Computed values

According to r2SCAN, interstitial Mo in GaAs has a d_min(Mo–Ga), q = +2 of 2.56 Å, a d_min(Mo–Ga), q = +1 of 2.52 Å and a d_min(Mo–Ga), q = 0 of 2.52 Å.